Simulation summary

An O atom (bonded to 1 In and 2 Ga; 3.73 Å from the defect) at interstitial H (charge +1; as a hydroxyl; nearest metals Ga at 2.5 Å, In at 2.7 Å, Zn at 2.7 Å, Zn at 2.7 Å and Zn at 2.9 Å) in In-Ga-Zn oxide (amorphous, 1:1:2 metal atomic ratio) was studied in DFT-r2SCAN (remark: such values missed their lab check; a learned potential made the glass), where its quadrupole coupling C_Q of ¹⁷O equals 4.79 MHz and its field-gradient asymmetry η equals 0.83.

Within rev-vdW-DF2, magnesocene adsorbed on clean Ti(0001) (coverage 0.84 per nm², reacted: split into MgC10H6 (on Ti) and 4 × H (on Ti), 4 C-H bonds opened) (remark: the same calculation in r2SCAN+rVV10 missed its lab check; the program warned about an electronic state; other products may be lower) is found to have a reactive adsorption energy from the gas (negative if exothermic) of -7.76 eV.

the non-polar Pbcn phase of HfO2 with 6.25% of the cations replaced by Ti (clamped to the polar phase's (001) plane at +2% biaxial strain, in its own lowest orientation, one quasi-random Hf30Ti2O64 cell) was studied in HSE06 on r2SCAN+rVV10 geometries (remark: not checked against measurements), where its energy relative to the polar Pca21 film equals 42.1 meV per formula unit.

an isolated Nb adatom on Mg(0001) was studied in transition-state theory on PBEsol with r2SCAN+rVV10's prefactor (remark: the same calculation in r2SCAN+rVV10 missed its lab check on barriers; only a scale, as the barrier is under 3 kT), where its rate per path of hopping in the easiest direction (25 °C) equals 4.7e+11 s⁻¹, its rate per path of hopping in the easiest direction (100 °C) equals 5.8e+11 s⁻¹, its rate per path of hopping in the easiest direction (250 °C) equals 7.5e+11 s⁻¹ and its rate per path of hopping in the easiest direction (400 °C) equals 8.6e+11 s⁻¹.

Within one-shot HSE06 on r2SCAN+rVV10 orbitals and geometries, an unsupported 6-cation-layer Hf0.5Zr0.5O2 (101) slab cleaved from the tetragonal P42/nmc phase (indexed on a 3.6 × 3.6 × 5.2 Å cell, Hf and Zr in alternate planes, bare, doped with 2 Dy for Hf and 1 O vacancy per 45 Å² cell, dopants in the outermost cation layer) (remark: not checked against measurements; the doped film is only metastable) is found to have a solution energy (taking up bixbyite Dy2O3 and giving off monoclinic HfO2) of -0.853 eV per Dy.

Within r2SCAN+rVV10, the reaction AsH2* → AsH* + H* (decomposition of an adsorbed fragment; the group's H moves to a surface Si atom that is two bonds from its site, and its As atom bonds to a surface Ge atom that is two bonds from its site) at the two atoms of one dimer (Si-AsH2 and Si-H) on otherwise adsorbate-free Si0.5Ge0.5(001) 2×1 surface, epitaxially strained to Si (−2.0%) (2.36 nm² cell) (remark: a state with two lone dangling bonds may have a lower, spin-polarized form; one random arrangement of the alloy; the reference surface relaxed to a lower form) is found to have a zero-point correction to the reaction energy of 0.02 eV.

the exchange reaction InH(CH3)2(g) + AlH3(g) → InH2(CH3)(g) + AlH2(CH3)(g) was studied in ωB97X-D3(BJ), where its In-H distance (new bond in the first product) equals 1.73 Å, its In-H Mayer bond order (new bond in the first product) equals 0.94, its Hirshfeld charge on the In in the first product equals 0.50 e, its Al-C distance (new bond in the second product) equals 1.95 Å, its Al-C Mayer bond order (new bond in the second product) equals 1.07 and its Hirshfeld charge on the Al in the second product equals 0.52 e.

An O atom (bonded to 4 Zn; 3.65 Å from the defect) at interstitial H (charge +1; as a hydroxyl; nearest metals Zn at 2.5 Å, Zn at 2.6 Å, Zn at 2.6 Å, Zn at 2.7 Å and Zn at 2.7 Å) in amorphous Ga-Zn oxide (Ga:Zn = 1:5) was studied in DFT-r2SCAN (remark: such values missed their lab check; a learned potential made the glass; includes a lasting rearrangement of the glass), where its quadrupole coupling C_Q of ¹⁷O equals -2.35 MHz and its field-gradient asymmetry η equals 0.68.

the third transition state in the aqueous cleavage of the Ge-O bond of Ge(OH)3-OSiH3 (a cluster model of SiGe's oxide) by water (2 further explicit waters, in pure water, associative path; at this point: 2 H transfers) was studied in B3LYP-D4/C-PCM, where its Ge-O distance (bond to the leaving group) equals 1.928 Å and its magnitude of the imaginary frequency equals 552 cm-1.

Al on Si's site next to P on Si's site in ZrSiO4 (I41/amd) (in its lowest form at each charge) was studied in DFT-HSE06 (remark: not checked against measurements), where its lowest principal value of the elastic dipole (positive if it expands the crystal) (charge 0) equals 3.5 eV, its middle principal value of the elastic dipole (positive if it expands the crystal) (charge 0) equals 3.5 eV and its highest principal value of the elastic dipole (positive if it expands the crystal) (charge 0) equals 6.4 eV.

Within r2SCAN on HSE06 geometries, In incorporated on the Zr sublattice (In_{Zr}) in monoclinic zirconium oxide (P2_1/c) (charge +1, spin 1, about C1 symmetry, nucleus: In with 6 O at 2.08 to 2.34 Å, part of the defect, 2.21 Å from the atom with the most spin) (remark: a lower, rearranged state exists) is found to have a quadrupole coupling eQVzz/h of ¹¹⁵In of 126 MHz and a net spin on the atom (in its Voronoi cell) of -0.004 electrons.

A Ga atom (bonded to 5 O; 3.58 Å from the defect) at interstitial H (charge -1; as a hydroxyl; nearest metals In at 2.6 Å, In at 2.6 Å, In at 2.8 Å, In at 2.9 Å and In at 3.3 Å) in In-Ga-O in the amorphous phase (In:Ga at. ratio 2:1) was studied in DFT-r2SCAN (remark: such values missed their lab check; a learned potential made the glass; metals trap two of the electrons, and in HSE06 such forms are almost never as stable as charge +1), where its quadrupole coupling C_Q of ⁷¹Ga equals 24.1 MHz and its field-gradient asymmetry η equals 0.80.

the reaction Hf(NH2)Cp2Cl* → Hf(NH2)Cp2* + Cl* on Hf/N-terminated HfN(100) was studied in rev-vdW-DF2 (remark: this method puts whole depositions too far uphill), where its reaction energy (each species adsorbed separately) equals 0.10 eV.

Within r2SCAN+rVV10, a gain peak (mostly the antisymmetric C-H stretch of CH3 bonded to N; the lower in wavenumber of 2 such) in the infrared difference spectrum (after less before, reacting groups only, field normal to the surface, 20 cm-1 line width) of the step N-H* + Hf(NEtMe)4 → N-Hf(NEtMe)3* + HNEtMe on Si(100)-(2×1) with coadsorbed NH2 and H (one pair per dimer, all NH2 along one edge of the dimer row) (1.2 nm² cell) (remark: not checked against measurements; the product may have lower forms) is found to have an infrared intensity gained (per cell, as that of one line of the same height) of 33 km/mol.

outward hopping of H atoms at the NiSi(010) surface with Ni/Si termination (axes b < a < c, the most weakly bound atom of an adsorbed layer of 10.4 H atoms/nm² (6 per cell), with the others left on the surface, from its most stable site 2.15 to 4.3 Å deep to that up to 2.15 Å deep) was studied in r2SCAN+rVV10 on rescaled rev-vdW-DF2 geometries (remark: not checked against measurements; not the effective barrier, as the route passes a lower minimum that would trap the atom), where its energy of the saddle point relative to the starting site (without zero-point energy) equals 0.20 eV.

Within HSE06 on r2SCAN geometries, a Zn atom (bonded to 4 O; 3.84 Å from the defect) at an O vacancy (charge +2; the missing O was bonded to 2 Ga and 2 Zn; nearest metals Ga at 1.8 Å, Ga at 2.0 Å, Zn at 2.1 Å, Zn at 2.6 Å and Zn at 3.4 Å) in Ga-Zn-O in the amorphous phase (Ga:Zn at. ratio 1:1) (remark: such values missed their lab check; a learned potential made the glass) is found to have a quadrupole coupling C_Q of ⁶⁷Zn of 19.9 MHz.

Within r2SCAN-D4//ωB97X-D3(BJ), the reactant complex of the gas-phase ligand exchange PtH(CH3)(cod) + BH3 → PtH2(cod) + BH2CH3 (singlet; cod: 1,5-cyclooctadiene) (remark: not checked against measurements) is found to have an enthalpy at 298 K relative to the separated reactants of -126.0 kJ/mol.

H2(ad) → 2 H(ad) on the Me-amd-precovered Ru(0001) surface, 1.9 Me-amd per nm² (1.59 nm² cell, Me-amd: N,N'-dimethylacetamidinate) was studied in optB88-vdW//rev-vdW-DF2 (remark: the same calculation in rev-vdW-DF2 missed its lab check on clean surfaces' barriers), where its activation barrier from the adsorbed reactant equals 0.06 eV, its reverse activation barrier from the separately adsorbed products equals 0.78 eV and its energy of the transition state relative to the gas-phase reactant equals -0.37 eV.

Ru incorporated on the Sn sublattice (Ru_{Sn}) in rutile tin(IV) oxide (P4_2/mnm) (net spin 3 μB at charge +1 and 2 μB at charge 0) was studied in HSE06 + one-dimensional multiphonon theory (remark: other routes probably dominate; depends on where the coupling is taken; such values missed their lab check badly, and real capture can be far faster), where its direct multiphonon capture cross-section at 300 K (hole capture at charge 0) equals 3.8e-19 cm², its direct multiphonon capture cross-section at 150 K (hole capture at charge 0) equals 2.9e-19 cm², its direct multiphonon capture cross-section at 450 K (hole capture at charge 0) equals 6e-19 cm², its direct multiphonon capture coefficient at 300 K (hole capture at charge 0) equals 3.8e-12 cm³/s and its activation energy of the capture cross-section near 300 K (hole capture at charge 0) equals 0.02 eV.

N dopant on the O site at the 180° (010) domain wall in orthorhombic Pca2_1 HfO2 (with the tetragonal pattern reversed and the polar layers in register, which is locally Pbca, at -2% biaxial strain across the polar axis, charge -1, defect at (0.25, 0.75, 0.25) of the non-polar parent's cell, 3-fold O site, one defect per 52 Å² of wall) was studied in PBEsol on r2SCAN+rVV10 geometries (remark: not checked against measurements; uncorrected for its images' field, which can attract the wall), where its binding energy to the wall (positive if they attract) equals 0.034 eV and its size of its energy difference between the two domains equals 0.001 eV.

Within DD-RSH-CAM, a Si interstitial defect (Si_{i}) in cubic CdMg3Te4 (P-43m) (an ordered alloy) (remark: a lower state may be missing; the guest may have taken a host atom's site; spin-orbit coupling matters here, and is left out; this method missed its lab check) is found to have a transition level above valence band (+4/+2) of 0.66 eV and a transition level below conduction band (+4/+2) of 2.69 eV.

an IrAl(001)/PbZr0.5Ti0.5O3(001)/IrAl(001) capacitor (P4mm film, Ir-terminated electrodes) under short-circuit boundary conditions (17 cation planes thick, ending in PbO, ordered alloy, CsCl-type IrAl strained to fit the film, abrupt single-domain model) was studied in r2SCAN+rVV10 (remark: not checked against measurements; the electrode is strained by up to 5.7%), where its out-of-plane electric field in the film (negative if it opposes the polarization) equals 0.5 MV/cm.

TS1 for Si–Ge bond cleavage in SiH(OH)2-GeH3 (SiGe cluster model) by aqueous NH2O⁻ (3 further explicit waters, etchant at 1 mol/L, associative path; at this point: Si-O forms) was studied in ωB97M-V/SMD//B3LYP-D4, where its Si-Ge Wiberg bond order (bond to the leaving group) equals 0.87, its intrinsic atomic orbital charge on the central Si equals 1.27 e, its intrinsic atomic orbital charge on the leaving Ge equals 0.11 e and its Si-O Wiberg bond order (forming bond) equals 0.20.

Within rev-vdW-DF2, the transition state for diffusion of N into the Mo(100) surface (the most weakly bound atom of an adsorbed layer of 5.0 N atoms/nm² (4 per cell), with the others left on the surface, between its most stable site up to 2.15 Å deep and that 2.15 to 4.3 Å deep) is found to have a largest displacement of a host atom (in the cell, from all its N atoms together) of 0.47 Å and a strain energy of the host lattice (in the cell, from all its N atoms together) of 2.28 eV.

The Al-Al pair (Al_{Ge}–Al_{Ge}) in Ge (germanium) (net spin 0 μB at charge 0 and 1 μB at charge -1) was studied in DFT-HSE06 (remark: the pair isn't bound at some charges; one charge would lose its carrier to a band; such barriers missed their lab check, and real ones can be far lower), where its classical capture barrier from the configuration-coordinate curves (hole capture at charge -1) equals 0.02 eV.

Within optB86b-vdW on r2SCAN geometries, Os incorporated on the Si sublattice (Os_{Si}) in orthorhombic TiSi2 (titanium disilicide) (Fddd) (remark: not checked against measurements) is found to have a solution energy (against bulk Os and bulk Si) of 1.57 eV.

The reaction HI(g) → I(surface) + 1/2 H2(g) on I adsorbed on clean Rh(100), coverage 0.9 nm⁻² (1.15 nm² cell) was studied in rev-vdW-DF2//r2SCAN+rVV10 (remark: r2SCAN+rVV10 missed its lab check), where its mean reaction energy (from zero up to this coverage) equals -2.70 eV.

Within DFT-r2SCAN, an In atom (bonded to 5 O; to 6 O without the defect; 3.90 Å from the defect) at interstitial H (charge -1; as H on metal; nearest metals Ga at 1.5 Å, Ga at 2.8 Å, Ga at 3.0 Å, Ga at 3.3 Å and In at 3.4 Å) in In-Ga-O in the amorphous phase (In:Ga at. ratio 1:2) (remark: not checked against measurements; a learned potential made the glass; usually not the lowest form at this charge; without the cell's charged background, about 0.2 eV higher per unit of positive charge; with the core hole its sign may differ) is found to have an initial-state In 1s binding-energy shift (relative to its element's mean in the defect-free film) of 0.08 eV and an initial-state In 1s binding-energy shift (relative to the same atom without the defect) of -0.29 eV.

Within one-shot HSE06 on r2SCAN+rVV10 orbitals and geometries, a free-standing (100) film of 8 cation layers cut from tetragonal (P42/nmc) Hf0.5Zr0.5O2 (indexed on a 3.6 × 3.6 × 5.2 Å cell, Hf and Zr in alternate planes, with 3 NH3 taken up on each face per 37 Å² cell) (remark: not checked against measurements; the bare film is only metastable; some molecules are loosely bound and turn easily; sensitive to the arrangement of H) is found to have a change in ionisation energy from the bare film (from the bulk band edge, mean of both faces) of -1.72 eV.

Within LDA on r2SCAN+rVV10 geometries, a free-standing (001) film of 6 cation layers cut from polar orthorhombic (Pca21) ZrO2 (polar axis c, 1×2 cell, with 2 × (OH⁻ added on the positive face and H⁺ added on the negative face), doped with 2 Sm for Zr and 1 O vacancy per 53 Å² cell, dopants in the outermost cation layer at the polarization's positive face) (remark: not checked against measurements; includes a lasting rearrangement of the host; sensitive to the arrangement of H) is found to have a change on doping in the vacuum-level step (polarization's positive face minus polarization's negative face) of -0.23 eV.

Within binary-encounter-Bethe (BEB) theory on G0W0 levels//ωB97X-D3(BJ), gaseous As(NH2) (name: amidoarsenic) (remark: not checked against measurements; a ground state's spin is unsure) is found to have an electron-impact ionization rate coefficient (Maxwellian electrons, kT = 2 eV) of 5.5e-16 m³/s, an electron-impact ionization rate coefficient (Maxwellian electrons, kT = 3 eV) of 3.2e-15 m³/s, an electron-impact ionization rate coefficient (Maxwellian electrons, kT = 5 eV) of 1.5e-14 m³/s and an electron-impact ionization rate coefficient (Maxwellian electrons, kT = 10 eV) of 6.3e-14 m³/s.

Within DFT-r2SCAN, a Ga atom (neighbours O at 1.79, 1.83, 1.83 and 1.87 Å; nearest metal Zn at 3.07 Å) in In-Ga-Zn oxide (amorphous, 5:1:3 metal atomic ratio) (defect-free, quenched sample 5) (remark: not checked against measurements; a learned potential made the glass) is found to have an initial-state Ga 1s binding-energy shift (relative to its element's mean in the defect-free film) of -0.42 eV.